Task: estimate the hybrid DFT (HSE06) result for K3GaF6 (space group P2_1/c, No. 14).
Answer: calculated E_g (direct) 8.57 eV and calculated band gap with SOC 8.49 eV

Q: What does hybrid DFT (HSE06) give for Li3NpV2S6 (space group C2/m, No. 12)?
A: The calculated E_g (direct) is 1.41 eV.

Task: estimate the DFT (r2SCAN) result for TlBe2PuF8 (space group R-3).
Answer: calculated E_g (direct) 1.04 eV and calculated band gap with SOC 0.56 eV

Q: What does r²SCAN+rVV10 give for SrCaHgAs2 (space group Cmc2_1, No. 36)?
A: The calculated E_g (direct) is 0.51 eV and the calculated band gap with SOC is 0.48 eV.